Computed values

| crystal | symmetry | functional | electronic density of states near the Fermi level (within about 0.4 eV) [states/eV per atom] |
|---|---|---|---|
| Hf4Sn3 | P6/mmm | DFT-PBEsol | 0.614 |